- CClN [Pmmn], keeping the CBrN lattice: DFT-LDA electron effective mass 1.19 electron masses
- Li6PO5Br [F-43m]: DFT (PBEsol) electron effective mass 0.54 electron masses
- ZrPt2S6 [C2/m]: GLLB-SC electron effective mass 0.89 electron masses
- matlockite-type bismuth oxide iodide: HSE06+D3(BJ) electron effective mass 0.29 electron masses
- Ti3Pt2NiSi3 [P3m1], ε_[11-20] = -2%, uniaxial: AK13 (remark: doubtful) electron effective mass 0.54 electron masses
- B7NP6 [I-4m2], biaxial ε_∥ = -1.5%, (001) plane: r2SCAN meta-GGA electron effective mass 0.33 electron masses
- SbAs3S4Te2 [Cm]: DFT (PBEsol) (remark: doubtful) electron effective mass 0.74 electron masses
- CdZn5Se2Te4 [P3m1]: MVS electron effective mass 0.23 electron masses
- SnO2 [Ama2]: DFT (PBEsol) electron effective mass 0.50 electron masses; vs experimental value: SnO2 (P42/mnm): electron mass 0.3 m_e (density-of-states)
- Sn4GeS4Se [R3m]: N12 electron effective mass 0.21 electron masses
- Sc2GeO4 [R-3m], at 6 GPa: DFT (PBEsol) electron effective mass 0.58 electron masses
- YAu3O6 [C2/m]: DFT (PBEsol) electron effective mass 2.82 electron masses
- LiNbO3-type magnesium titanate: DFT (PBEsol) electron effective mass 1.82 electron masses
- carbon dioxide-III [Cmce], at a pressure of 2 GPa: PBEsol+D3 electron effective mass 1.36 electron masses
- GaBiTa2O8 [Cm]: mBJ (remark: doubtful) electron effective mass 4.38 electron masses
- Au2HgSiS2Se2 [Fmm2]: HSE06 hybrid DFT electron effective mass 0.09 electron masses
- Cs2LuScS4 [R-3m]: HSEsol electron effective mass 0.47 electron masses
- Rb2O8IBr [I-4m2]: r2SCAN meta-GGA electron effective mass 0.74 electron masses
- FeBiTe [P2_1/c]: TASK electron effective mass 0.84 electron masses
- cadmium hafnate [R-3], keeping the CaHfO3 lattice: DFT (PBEsol) electron effective mass 0.39 electron masses
- C10H6Se2 [P-1]: r2SCAN+D3(BJ)-ATM electron effective mass 1.43 electron masses
- InGa6P3As4 [R3m], +3% biaxial strain in the (0001) plane, other dimensions held: DFT (PBEsol) (remark: doubtful: the gap is so narrow that the bands may be inverted) electron effective mass 0.03 electron masses
- Na2Ga2SeTe3 [Fmm2], biaxial ε_∥ = +2.4%, (010) plane: DFT-LDA (remark: doubtful: the gap is so narrow that the bands may be inverted) electron effective mass 0.24 electron masses
- C8H32N4O16P4 [I-4], at a pressure of 1 GPa: TASK electron effective mass 1.19 electron masses
- Li3CuI4 [Amm2]: PBEsol+U electron effective mass 0.28 electron masses
- BaSiF6 [R-3]: HSE06 hybrid DFT electron effective mass 0.53 electron masses
- α-N [Pa-3], -3.6% uniaxial strain along [110], other dimensions held: HSE06+D3(BJ) electron effective mass 1.47 electron masses
- C20H16Br2 [P-1]: r2SCAN+D3(BJ) electron effective mass 1.53 electron masses
- SrAg2S2 [I4/mmm]: WC electron effective mass 0.14 electron masses
- Al2TiO5 [Pnnm], +3% biaxial strain in the (010) plane, other dimensions held: DFT (PBEsol) electron effective mass 2.16 electron masses
- magnesium orthostannate [Cmc2_1]: revTPSS electron effective mass 0.29 electron masses
- Li2BaNb2O7 [I4/mmm]: DFT (PBEsol) electron effective mass 0.41 electron masses